{"compound": "TaOBr2", "space_group": "#12", "method": "vdW-DF-cx", "formation energy per atom [eV per atom]": -1.36}
{"compound": "cubic antiperovskite Ni3ZnN", "method": "r2SCAN", "electrical resistivity of a square nanowire 8 nm wide at 300 K (r2SCAN) [μΩ·cm]": 75.0}
{"compound": "aluminium antimonide (AlSb)", "space_group": "#8", "system": "(40-1) facet", "method": "r2SCAN+rVV10", "surface energy per unit area [J/m²]": 0.68}
{"compound": "HfB12", "space_group": "Fm-3m", "method": "r2SCAN", "bulk modulus K [GPa]": 242}
{"compound": "CsCl-type YSb", "space_group": "Pm-3m", "method": "r2SCAN+rVV10", "calculated band gap Eg [eV]": 0.00}
{"compound": "Cu3TaTe3S", "space_group": "#160", "method": "r2SCAN+rVV10", "V/N [A^3/atom]": 24.4}
{"compound": "CsNdSb4O12", "space_group": "#162", "method": "r2SCAN", "remark": "4f moments left out", "net magnetic moment μ [μB per atom]": 0.00}
{"compound": "half-Heusler ScPdSb", "method": "optB86b-vdW", "mass density [g/cm³]": 7.15, "decomposition energy ΔEd (compound minus competing phases) [meV/atom]": -155}